Task: estimate the DFT (PBEsol) result for Ca5Cu [P4/mmm, #123].
Answer: density of states within about 0.4 eV of the Fermi level 1.058 states/eV per atom and highest zone-centre vibration of the computed cell 189.0 cm⁻¹

Q: What does rev-vdW-DF2 give for La4Ru4Si3Ge [I4mm, #107]?
A: The density of states within about 0.4 eV of the Fermi level is 0.684 states/eV per atom.

Task: estimate the DFT (PBEsol) result for MoCu2 [Cmcm, #63] (on the lattice of TiCu2).
Answer: density of states within about 0.4 eV of the Fermi level 0.835 states/eV per atom, Drude plasma energy (mean over directions) 3.992 eV and resistivity times mean free path, ρλ (mean over directions) 10.12 10⁻¹⁶ Ω m²

Task: estimate the SOGGA11 result for CeMnGe [P4/nmm].
Answer: density of states within about 0.4 eV of the Fermi level 1.919 states/eV per atom

Task: estimate the rev-vdW-DF2 result for Ca2IrInN [P4/mmm, #123].
Answer: density of states within about 0.4 eV of the Fermi level 0.469 states/eV per atom

Q: What does BLYP give for D022 vanadium trialuminide?
A: The density of states within about 0.4 eV of the Fermi level is 0.275 states/eV per atom.

Q: What does PBEsol+SOC give for BaIr2O6 [P-31m, #162]?
A: The density of states within about 0.4 eV of the Fermi level is 0.450 states/eV per atom.

Q: What does MS2 give for Cu2PbTe3 [Cm]?
A: The density of states within about 0.4 eV of the Fermi level is 0.512 states/eV per atom.